- Mg3ZnAl3Ge2 (P-62m, hexagonal), (10-10) surface plane, 11.7 Å film: r2SCAN+rVV10 (remark: doubtful) electronic DOS in a window of about ±0.2 eV centered on the Fermi energy 0.253 states/eV per atom